{"compound": "rhombohedral ScZnAlO4", "space_group": "R3m", "method": "DFT (PBEsol)", "remark": "doubtful", "directional harmonic mean hole mass ⟨1/mh*⟩⁻¹ [m0]": 1.758}
{"compound": "tetragonal LaSiGeTaO8", "space_group": "I-4m2", "method": "DFT (PBE)", "directional harmonic mean hole mass ⟨1/mh*⟩⁻¹ [m0]": 1.307}
{"compound": "triclinic Cs4NaLi3Si2O8", "space_group": "P1", "method": "DFT (PBEsol)", "remark": "doubtful", "directional harmonic mean hole mass ⟨1/mh*⟩⁻¹ [m0]": 4.375}
{"compound": "monoclinic InGaBAlP4", "space_group": "Pm", "method": "DFT (LDA)", "directional harmonic mean hole mass ⟨1/mh*⟩⁻¹ [m0]": 0.243}
{"compound": "monoclinic W2MoS3Se3", "space_group": "Cm", "system": "2D form, 2-layer stack", "method": "PBE+D3(BJ)", "directional harmonic mean hole mass ⟨1/mh*⟩⁻¹ [m0]": 1.065}
{"compound": "rhombohedral Sn3S2Se4", "space_group": "R3", "system": "2D form, 2-layer stack", "method": "PBE+D3(BJ)", "directional harmonic mean hole mass ⟨1/mh*⟩⁻¹ [m0]": 0.419}
{"compound": "CaGe2Sn3O6", "space_group": "Cm", "method": "DFT (PBE)", "directional harmonic mean hole mass ⟨1/mh*⟩⁻¹ [m0]": 1.782}
{"compound": "P-AuBr", "system": "2D form, 2-layer stack", "method": "PBE+D3(BJ)", "remark": "doubtful", "directional harmonic mean hole mass ⟨1/mh*⟩⁻¹ [m0]": 0.420}